Simulation summary

InGaZnO4 with an amorphous structure, O atom (bonded to 1 Ga and 2 Zn; 2.98 Å from the defect) at an O vacancy holding one H (charge -1; as H on metal; the missing O was bonded to 2 In, 1 Ga and 1 Zn; nearest metals Zn at 1.6 Å, Ga at 2.2 Å, In at 2.4 Å, Ga at 3.1 Å and In at 3.3 Å) by HSE06 on r2SCAN geometries (remark: such values missed their lab check; a learned potential made the glass; metals trap two of the electrons, and in HSE06 such forms are almost never as stable as charge +1) -> oxygen-17 quadrupolar coupling C_Q 5.38 MHz